Task: estimate the r²SCAN result for RaPtTeO<sub>6</sub> (P312).
Answer: electron effective mass for density of states calculations 3.1 m0, effective density of states in the conduction band at 300 K 1.3e+20 cm^-3, CB1–CB2 separation 0.59 eV, hole effective mass 7.5 m0, density-of-states mass m<sub>d</sub>* for holes 12 m0 and N<sub>V</sub> (300 K) 1.1e+21 cm^-3